Simulation summary

Crystal, Symmetry, Case, Method, ΔE_hydrolysis (to H2S) [eV per H₂O]
spinel Lu2MgS4, -, anion: S, r²SCAN, -0.62
GdSc22AlTe12S24, Pmm2, anion: S, r2SCAN+rVV10, -1.45